Crystal & Space group & System & Theory & Remark & Result \\
\hline
V3SeTe3 & C2/m & random alloy & r2SCAN meta-GGA & - & average volume per atom 23.1 Å³/atom \\
ullmannite-type IrSbSe(110) surface & P213 & Se termination above Ir2SbSe, from the bulk band edges & r2SCAN meta-GGA & - & VBM depth below vacuum 5.43 eV \\
Bi2O2Te0.125Se0.875 & I4/mmm & random alloy & r2SCAN meta-GGA & - & average volume per atom 18.9 Å³/atom \\
CaMgGeO4 & Pnma & neutral Ge vacancy, Ge-rich & r2SCAN meta-GGA & - & ΔE_f 9.52 eV \\
thulium titanate & Fd-3m & titanium on the thulium site & r²SCAN with HSE06 band edges & further charges may be stable & zero-phonon line for hole capture in charge state 0 3.44 eV; reorganisation energy λ for hole capture by a centre of charge 0 0.95 eV; average vibrational quantum for hole capture by a center of charge 0 71 meV; lower limit of the Huang-Rhys parameter for hole capture at q = 0 13.3; classical barrier height E_b for nonradiative h⁺ capture at q = 0 1.64 eV; peak photon energy emitted if hole capture by the 0 charge state is radiative 2.49 eV \\
Na2PtH6 & Fm-3m & platinum on the sodium site, in equilibrium with the phases into which the crystal would decompose & r²SCAN with HSE06 band edges & - & E_f(q = -3, E_F = E_VBM) 15.87 eV \\
barium tetraborate & Pnma & - & r2SCAN meta-GGA & - & E_form -2.81 eV/atom \\
In0.896Ga0.104Se & R3m & random alloy & r²SCAN+rVV10 & - & E_form -0.65 eV/atom \\
Ca2GeO4 & Pnma & Li on Ca's site, site 4a at 0 0 0 & DD-RSH-CAM & further charges may be stable & zero-phonon line energy E_ZPL for capture of an electron by the defect with charge 0 4.80 eV; relaxation energy for electron capture in charge state 0 1.56 eV; mean phonon energy E_ph for capture of an electron by the 0 charge state 61 meV; Huang–Rhys factor S (lower bound, electron capture, q = 0) 25.6; classical CC-diagram barrier to nonradiative electron trapping by a defect of charge 0 1.70 eV; vertical emission energy for radiative electron capture by the 0 state 3.25 eV \\
silicon carbide & - & He_i migration, 4H, charge state 0 & RPA+ on r²SCAN's orbitals & this method missed its lab check & (0 0 1) in-plane migration barrier 2.17 eV \\
wurtzite beryllium selenide & - & vacancy on the selenium sublattice & r²SCAN with HSE06 band edges & further charges may be stable & PL FWHM (300 K, electron capture, initial charge +1) 0.51 eV \\
In6TeO12 & R-3 & gadolinium substitutional on indium & r²SCAN with HSE06 band edges & - & zero-phonon line energy E_ZPL for capture of an electron by the defect with charge +1 2.21 eV; relaxation energy for electron capture in charge state +1 0.93 eV; mean phonon energy E_ph for capture of an electron by the +1 charge state 49 meV; Huang–Rhys factor S (lower bound, electron capture, q = +1) 19.1; classical CC-diagram barrier to nonradiative electron trapping by a defect of charge +1 0.44 eV; vertical emission energy for radiative electron capture by the +1 state 1.28 eV \\